Simulation summary

We ran HSE06 ΔSCF on r2SCAN+rVV10 geometries on a surface Al atom (bonded to 3 O, and to Cl of the adsorbate; 0.4 Å above the adsorbate-free surface's top heavy atom; one of 2 alike) beside intact adsorbed AlMeCl2 on clean α-Al2O3(0001) surface (at a coverage of 0.73/nm²) (remark: its lab check passed, but had no case like this; its calibration, in a metal, may not carry over) and found that its BE(Al 2p3/2) relative to E_vac of the surface prior to adsorption (single-line experimental calibration) is 79.02 eV.